Calculated properties

* SnTe2 (#205), (111) in-plane biaxial strain of +3%: DFT-r2SCAN volume 37.0 Å³ per atom
* AsOF (#4), (010) in-plane biaxial strain of -0.5%: AK13 hole mass (harmonic mean over directions) 2.061 m_e
* MgMn2SeTe2 (#71): DFT-PBEsol (remark: not the ground state) magnetic moment 1.56 μB per atom
* TaNb2W3Al2 (#5): AM05 (remark: doubtful: it includes the strain energy of another functional's geometry) formation energy -0.11 eV per atom
* CdSbS2Cl (#12): r²SCAN+D3(BJ)-ATM formation energy -0.80 eV per atom
* Al4B2As5Sb (#156): SevenNet-0 (machine-learned potential) bulk modulus 69 GPa
* SiO2 (#1): DFT-HSE06 calculated band gap 7.57 eV; vs experiment: SiO2 (amorphous): band gap = 9.1 eV
* Cr4InGa (#129): PET-OMat-S (machine-learned potential) bulk modulus 117 GPa
* La3PtPd8 (#166): PET-OMAD-S (machine-learned potential) elastic constant C44 37.18 GPa, Poisson's ratio (Hill average) 0.365, longitudinal speed of sound in a polycrystal 4.061 km/s, transverse speed of sound in a polycrystal 1.873 km/s, elastic Debye temperature 236.2 K
* TiMoTaO6 (P-31c): DFT-r2SCAN lattice constant a 5.130 Å, lattice constant c 8.902 Å, density 6.888 g/cm³, mean distance to the nearest neighbour 1.991 Å, shortest distance from Ta to its first shell of neighbours 1.990 Å, longest distance from Ta to its first shell of neighbours 1.990 Å
* RuCoSi (#129), (001) in-plane biaxial strain of -1.5%: DFT-PBEsol density of states within about 0.2 eV of the Fermi level 1.272 states/eV per atom, spin polarisation near the Fermi level -7.09 %, largest spin moment on one atom 0.278 μB, energy relative to the unstrained cell 7.384 meV/atom, mean in-plane stress, positive in tension -6.431 GPa
* TiNb2Sn (P42/mmc): PET-OMat-S (machine-learned potential) volume 18.7 Å³ per atom
* C2H8ClN5O (P-1): rVV10 calculated band gap 4.17 eV
* YInS2 (#166): DFT-PBEsol shear modulus (Hill average) 27.47 GPa, Young's modulus (Hill average) 69.23 GPa, elastic constant C11 85.80 GPa, elastic constant C12 23.06 GPa, elastic constant C13 30.86 GPa
* AgAl3Bi2Se2 (#115), at p = 1 GPa: MS-PBEl (remark: doubtful: the gap is so narrow that the bands may be crossed or inverted) calculated band gap 0.05 eV
* NpC6 (#123): DFT (LDA) (remark: not the ground state) volume 8.7 Å³ per atom
* MgCd3Ga5 (#42), applied [100]–[001] shear of +1.2%: DFT-HSE06 calculated band gap 0.00 eV
* KRbNaHoF6 (#131): DFT-PBEsol formation energy -3.20 eV per atom
* Pb4Bi4Se5Te5 (#6), (001) in-plane biaxial strain of +2.4%: rev-vdW-DF2 calculated smallest direct gap 0.410 eV
* Rh6AgAuZn4 (I4/mmm): DFT-PBEsol bulk modulus 199 GPa
* Mn2InN (#194): SevenNet-0 (machine-learned potential) (remark: not the ground state) volume 12.5 Å³ per atom
* CdHgZn2Te4 (#6), (001) in-plane biaxial strain of +1.2%: DFT-PBEsol (remark: doubtful: the gap is so narrow that the bands may be inverted) hole mass (harmonic mean over directions) 0.084 m_e
* C4H6O2Se2 (#2), in the unit cell of C4H6O2S2: DFT-PBEsol (remark: doubtful) electron effective mass 3.26 electron masses
* HfZr2S2Te3Se (#8), Cm configuration, 38% heteroatomic pairs: r²SCAN+D3(BJ) density of states within about 0.4 eV of the Fermi level 0.197 states/eV per atom, energy relative to the Cm order with 44% unlike pairs -8.724 meV/atom
* B3AlSb3As (#25): DFT-PBEsol density of states within about 0.2 eV of the Fermi level 0.059 states/eV per atom, shear modulus (Hill average) 61.76 GPa, Young's modulus (Hill average) 151.6 GPa, Poisson's ratio (Hill average) 0.228, Vickers hardness (empirical estimate) 9.325 GPa, longitudinal speed of sound in a polycrystal 5.699 km/s
* Ba3Sr3Pb2SbGe3 (C2), +1% biaxial strain in the (010) plane: DFT-HSE06 density of states within about 0.4 eV of the Fermi level 0.434 states/eV per atom
* IrZrTe4 (P2/m): r²SCAN+rVV10 bulk modulus 29 GPa
* FeMoB2 (Amm2): DFT-PBEsol calculated band gap 0.00 eV
* InSb3S2Te4 (Pm), +2% biaxial strain in the (001) plane, other dimensions held: GW (G0W0 from HSE06) calculated band gap 0.66 eV
* NaLi2MoO4 (I-42m): LAK magnetic moment 0.12 μB per atom
* KClF6 (#166): DFT-HSE06 lattice constant a 5.423 Å, lattice constant c 14.87 Å, density 2.480 g/cm³, mean distance to the nearest neighbour 1.934 Å
* TiMoMn4 (#216): LDA+SOC calculated band gap 0.00 eV